Computed values

CoGa3(001)/PbZrO3(001) junction by r2SCAN+rVV10 => closest atomic contact across the interface 1.96 Å, dipole-induced potential shift at the interface 1.43 eV
Fm-3m Ag(100) on Fm-3m LuN(100) by r2SCAN+rVV10 => closest atomic contact across the interface 2.48 Å, dipole-induced potential shift at the interface 1.47 eV
HfSiS(001)/cubic ZnS(100) junction by r2SCAN+rVV10 => closest atomic contact across the interface 2.73 Å, dipole-induced potential shift at the interface -0.76 eV
V2C(110)/Ca2ZnN2(001) junction by r2SCAN+rVV10 => closest atomic contact across the interface 1.81 Å, dipole-induced potential shift at the interface 2.09 eV
cubic TaN(100)/Zr2N2S(0001) junction by r2SCAN+rVV10 => closest atomic contact across the interface 2.11 Å, dipole-induced potential shift at the interface -1.05 eV
Cu3Au(100)/CaO2(001) junction by r2SCAN+rVV10 => closest atomic contact across the interface 1.83 Å, dipole-induced potential shift at the interface 0.10 eV
MgCu2(110)/InGaAs2(100) [zincblende (110)] junction by r2SCAN+rVV10 => closest atomic contact across the interface 2.45 Å, dipole-induced potential shift at the interface -0.19 eV
P-3m1 Sb2Te(0001) on F-43m BN(110) by r2SCAN+rVV10 => closest atomic contact across the interface 3.45 Å, dipole-induced potential shift at the interface 0.05 eV
As(0001)/ScN(100) junction by r2SCAN+rVV10 => closest atomic contact across the interface 2.99 Å, dipole-induced potential shift at the interface 0.63 eV
R-3c Ti2O3(0001) on C2/m MnPS3(001) by r2SCAN+rVV10 => closest atomic contact across the interface 2.34 Å, dipole-induced potential shift at the interface -1.03 eV
Fd-3m Si(111) on Pbam Pb3O4(110) by r2SCAN+rVV10 => closest atomic contact across the interface 1.60 Å
ZrTe(11-20)/GaP(111)B junction by r2SCAN+rVV10 => closest atomic contact across the interface 2.71 Å, dipole-induced potential shift at the interface -0.61 eV
P6/mmm CoSn(20-21) on P3221 SiO2(10-10) by r2SCAN+rVV10 => closest atomic contact across the interface 1.95 Å
Fm-3m TaC(100) on R3m MoS2(0001) by r2SCAN+rVV10 => closest atomic contact across the interface 2.77 Å, dipole-induced potential shift at the interface -0.99 eV
Hf3Te2(001)/ZnSe(100) junction by r2SCAN+rVV10 => closest atomic contact across the interface 3.07 Å, dipole-induced potential shift at the interface -0.72 eV
Ag(100)/Ba4Ta2O9(0001) junction by r2SCAN+rVV10 => closest atomic contact across the interface 3.23 Å, dipole-induced potential shift at the interface 0.87 eV
Ta2C(0001)/MgB7(001) junction by r2SCAN+rVV10 => closest atomic contact across the interface 2.25 Å, dipole-induced potential shift at the interface 1.09 eV
Hf(0001)/InVO4(010) junction by r2SCAN+rVV10 => closest atomic contact across the interface 2.05 Å, dipole-induced potential shift at the interface -1.80 eV
Pmmn RuB2(110) on P-4m2 InGaP2(112) [zincblende (110)] by r2SCAN+rVV10 => closest atomic contact across the interface 2.06 Å, dipole-induced potential shift at the interface 0.80 eV
P63/mmc Zn(0001) on P21/c LaTaO4(001) by r2SCAN+rVV10 => closest atomic contact across the interface 2.04 Å, dipole-induced potential shift at the interface 1.51 eV
TiAl(110)/Ba3Nb2O8(01-12) junction by r2SCAN+rVV10 => closest atomic contact across the interface 1.92 Å, dipole-induced potential shift at the interface 1.86 eV
PtSe2(0001)/SrMg2As2(0001) junction by r2SCAN+rVV10 => closest atomic contact across the interface 2.80 Å, dipole-induced potential shift at the interface 0.97 eV
AuSn4(110)/Zr3GeO8(101) junction by r2SCAN+rVV10 => closest atomic contact across the interface 2.23 Å, dipole-induced potential shift at the interface 0.92 eV
LaMg(100)/AgInTe2(001) junction by r2SCAN+rVV10 => closest atomic contact across the interface 2.90 Å, dipole-induced potential shift at the interface -2.43 eV